Within r2SCAN+rVV10, rhombohedral Cs2W2O7 [R-3m] is found to have a theoretical density of 4.08 g/cc, a decomposition energy ΔEd (compound minus competing phases) of 222 meV atom⁻¹ and a cohesive energy per atom of 5.69 eV per atom.